DFT results

| crystal | space group | system | functional | theoretical min. direct gap [eV] |
|---|---|---|---|---|
| tetragonal Pb₄GeTe₅ (100) surface | I4 | 15.0 Å thin film | HSE06 | 1.435 |
| tetragonal RbClF (001) surface | I4/mmm | 9.2 Å thin film | MS-PBEl | 3.925 |